Computed values

PrCu3Ru4O12 (Im-3), (110) surface, ending in 2 O over O; r2SCAN meta-GGA; average surface energy of the two slab faces: 1.57 J m-2; azimuthally averaged mean surface stress (tensile > 0): 1.3 N/m
LSO (lutetium orthosilicate), (001) face, Lu-terminated, with O beneath, from the bulk band edges; HSE06 hybrid DFT; E_vac − E_CBM: -0.2 eV
alpha-titanium nitride iodide, hydrogen interstitial; r²SCAN+rVV10 with HSE06 band edges; (+/0) donor level above the valence band: 0.54 eV; (+/0) donor level below the conduction band: 0.01 eV
alpha-magnesium sulphate, neutral oxygen vacancy, site 8f at 0 0.25 0.06, O-rich; r2SCAN meta-GGA; unrelaxed defect formation energy: 3.35 eV; total magnetic moment change ΔM: 0.0 μ_B
β-BaZn2P2(103), Zn-terminated, with P beneath; r2SCAN meta-GGA; half the trace of the surface stress tensor (tensile positive): 0.9 N/m
ZnBeSe2 (I-42d), Se vacancy; r²SCAN with HSE06 band edges (remark: further charges may be stable); zero-phonon line (ZPL) for electron capture at q = +2: 1.95 eV; dFC (electron capture, initial charge state +2): 0.79 eV; mean phonon energy ħω for electron capture at q = +2: 19 meV; Huang–Rhys factor S (lower bound, electron capture, q = +2): 41.9; classical barrier for nonradiative electron capture in the +2 charge state: 0.42 eV; emission maximum assuming radiative electron capture by a center of charge +2: 1.16 eV
Mg3P2 (Ia-3), P vacancy, site 8a at 0 0 0, in the growth that favours it most; r²SCAN with HSE06 band edges; defect formation energy at the valence band maximum (q = +3): -1.20 eV; defect formation energy at the valence band maximum (q = +2): -0.73 eV; defect formation energy at the valence band maximum (q = +1): -0.01 eV; defect formation energy at the valence band maximum (q = 0): 2.15 eV; defect formation energy at the valence band maximum (q = -1): 4.68 eV
Al1 C1 O1 Sc1(11-20) (P63mc, #186), Al1 C1 O1 Sc1-terminated, with Al1 C1 O1 Sc1 beneath; r2SCAN meta-GGA; surface relaxation Δz of the outer Sc atoms (relative to the slab center, outward positive): -0.11 Å; surface relaxation Δz of the outer C atoms (relative to the slab center, outward positive): -0.08 Å; surface relaxation Δz of the outer Al atoms (relative to the slab center, outward positive): -0.25 Å; surface relaxation Δz of the outer O atoms (relative to the slab center, outward positive): -0.03 Å
m = 4 monophosphate tungsten bronze W2O4(PO4), neutral phosphorus vacancy, P-rich; r²SCAN+U; formation enthalpy: 5.8 eV
O3 Sr1 (Aea2, #41); r²SCAN with HSE06 band edges (remark: only lower bounds); p-type pinning energy E_pin(p) − E_VBM: -0.58 eV
monoclinic hafnium dioxide, niobium substituting for hafnium next to nitrogen substituting for oxygen; PBE0 (remark: the host may rearrange around N_O–Nb_Hf(+4)); (5+/4+) transition level above the valence band: 1.27 eV; (4+/3+) transition level above the valence band: 1.61 eV
B2 YRh(100), Y-terminated, with Rh beneath; r2SCAN meta-GGA; work function: 3.5 eV